DFT results

Calculations on a V_As–2H complex near the Al2O3/As-terminated GaAs(001) interface (0.7 Å deep in GaAs, interface 1, top As-terminated GaAs(001)/Al2O3 interface) with r2SCAN (remark: one site in one model; includes a wider rearrangement of the stack; the defect moves or rebonds away from this site; not checked against measurements) yield a total binding energy with respect to 2 isolated H atoms (positive = stable), with the charge state held at -1 of 5.66 eV, a dissociation energy into 2 free H atoms, Fermi level at midgap of GaAs of 5.66 eV and a binding energy of 2 H atoms with respect to free atoms, positive for bound, Fermi level at the GaAs conduction-band edge of 5.66 eV.
With RPBE//r2SCAN+rVV10, we obtain for the ligand transfer F* + Si(CH3)4 → CH3* + SiF(CH3)3, which hands CH3 to the added Zr atom (originally bonded to 6 F) on β-ZrF4(100) with one ZrF4 adunit (surface unit cell of 1.54 nm²) (remark: not checked against measurements) an E_ads before reaction (negative = bound) of 0.73 eV, an E_rxn, isolated reactants to isolated products of 0.89 eV, a reaction energy from the separated reactants to the adsorbed products, before desorption of 0.82 eV and a desorption energy (E_des) of the gas-phase product of 0.06 eV.
Calculations on F-doped 2H-MoSe2 (P63/mmc) with 2.08% of Se sites substituted (6.7×10²⁰ cm⁻³) (no SOC, bulk layered, periodic neutral dopants at the undoped r2SCAN+rVV10 lattice constants, m site) with TASK on r2SCAN+rVV10 geometries (remark: not checked against measurements; another form is close in energy, and other methods may prefer it) yield a ΔE_V on doping (host-core aligned) of -0.008 eV, a remaining spectral weight at the top of the valence band of 97 %, a projection of the VBM state onto F of 0.2 %, a VBM spin splitting (minority − majority) of 0.022 eV, a ΔE_C on doping (host-core aligned) of 0.013 eV and an unfolded spectral weight of the conduction band minimum of 75 %.
With r2SCAN+rVV10, we obtain for the band of the Si-H stretch of SiH bonded to two C and Si (one mode per cell) beside the reacting site before the step C2H2(g) → C2H2* (at the two atoms of one dimer (bare Si and bare Si)) on 2×1-reconstructed 3C-SiC(001) surface, otherwise covered by H (1.5 nm² supercell) an average length of the stretching bonds of 1.482 Å and an interatomic force constant along the bond axis, from the Cartesian Hessian of 16.7 eV/Å².
Calculations on N-on-O substitution close to the Al2O3/GaN(0001) heterointerface (0.8 Å from interface 1 into the amorphous Al2O3 layer, Ga-polar GaN(0001) in contact with a-Al2O3, site with 2 Al, 1 Ga nearest neighbours) with HISS (remark: one site in one model; the same calculation in HSE06 missed its lab check) yield a defect transition level (+1/0) above E_V of GaN of 1.11 eV and a defect transition level (0/-1) above E_V of GaN of 1.85 eV.
Calculations on a Zn atom (bonded to 4 O; 2.55 Å from the defect) at interstitial H (charge +1; as a hydroxyl; nearest metals Zn at 2.4 Å, Zn at 2.5 Å, Zn at 2.5 Å, Zn at 2.6 Å and In at 2.7 Å) in a-InZnO (In:Zn = 1:5) with LAK on r2SCAN geometries (remark: such values missed their lab check; a learned potential made the glass) yield a QCC C_Q for Zn-67 of -15.6 MHz.
With optB88-vdW on rev-vdW-DF2 geometries, we obtain for an ordered monolayer of the phosphonic acid C6H6F9O3P (R-PO(OH)2 → RPO3H* + H*, R = 1H,1H,2H,2H-perfluorohexyl, H* on a surface anion) on clean (-111) surface of monoclinic ZrO2 (remark: this kind of calculation missed its lab check; at one density or more, protons moved, so the layer isn't quite the equation's product) a packing density with the lower energy per molecule (2.25 vs. 3.38) of 2.25 molecules/nm².
Calculations on the reaction Ru(dmbd)(CO)3* → Ru(dmbd)(CO)2* + CO* on Ru(10-15) precovered with 11.8 H per nm² (1.69 nm² cell, dmbd: 2,3-dimethylbutadiene) with RPBE//rev-vdW-DF2 (remark: an adsorbed state may be short-lived; it may split as it lands; the reactant is unbound in this method, so this means little) yield an activation energy from the adsorbed reactant of 0.06 eV.
With r2SCAN+rVV10, we obtain for a supported Re_6 cluster on bare m-HfO2(-111) (adsorbed without reacting with the surface) (remark: this method missed its lab check; the flat form isn't level) an energy of the heaped or upright form relative to the flat-lying form of -1.77 eV.
With LAK ΔSCF on r2SCAN geometries, we obtain for a W atom (bonded to 1 O at 2.16 Å and 8 W at 2.63 to 3.20 Å; 3.2 Å from the defect's centre; in the electrode's outer plane) at a W vacancy (in the electrode's outer plane) in a stack of a-SiO2 between two W(110) contacts (1.8 extra O/nm²) (remark: atoms' shifts narrowly missed their lab check; one small model of the interface; the stack has a lower, rebuilt form) a W 4f CLS vs. the same atom with the defect absent of -0.18 eV.
Calculations on the (H(i) + Y(Al)) complex in α-Al2O3 (R-3c) (most stable configuration of each charge state) with HSE06 (remark: not checked against measurements) yield a ΔE_f (q = -1, E_F = E_VBM) at a hydrostatic volume change ΔV/V_0 = -1.5% of 445 meV, a ΔE_f (q = -1, E_F = E_VBM) at a hydrostatic volume change ΔV/V_0 = +1.5% of -434 meV, a ΔE_form (-2% biaxial strain, (001) plane, q = -1, E_F at VBM) of 1106 meV, a ΔE_form (+2% biaxial strain, (001) plane, q = -1, E_F at VBM) of -1268 meV, a strain-induced shift in formation energy for the lowest-energy defect orientation, uniaxial stress along [100], -1% strain, q = -1, E_F = E_VBM of 186 meV and a strain-induced shift in formation energy for the lowest-energy defect orientation, uniaxial stress along [100], +1% strain, q = -1, E_F = E_VBM of -229 meV.
Calculations on the reaction Ru(chd)(CO)3* → Ru(CO)3* + chd* on Al-terminated RuAl(100) precovered with 6.2 CH3 per nm² (1.61 nm² cell, chd: 1,3-cyclohexadiene) with RPBE//rev-vdW-DF2 (remark: DFT didn't follow the whole path; the reactant is unbound in this method, so this means little) yield an activation energy from the adsorbed reactant of 2.30 eV.